First-principles data

Formula  Case  Method  Remark  Thermochemical threshold at 0 K [eV]
the gas-phase dissociative electron attachment e⁻ + Hf(OMe)4(NCMe) → Hf(OMe)3(NCMe) + OCH3⁻  NCMe: acetonitrile  r2SCAN-D4//ωB97X-D3(BJ)  not checked against measurements  2.53
gas-phase dissociative ionization e⁻ + Ni(dmamp) → Ni + dmamp⁺ (rearranged) + 2 e⁻  dmamp: 1-dimethylamino-2-methyl-2-propoxo  PBE0-D3(BJ)//ωB97X-D3(BJ)  not checked against measurements; the double hybrid and the other functionals disagree  8.26
the gas-phase dissociative electron attachment e⁻ + IrCp(CO)(NCMe) → IrCp(NCMe)⁻ + CO  NCMe: acetonitrile  PBE0-D3(BJ)//ωB97X-D3(BJ)  not checked against measurements  2.07
dissociative attachment process e + ReOF₂ → O + ReF₂⁻ in the gas phase  -  ωB97M-V//ωB97X-D3(BJ)  not checked against measurements  4.68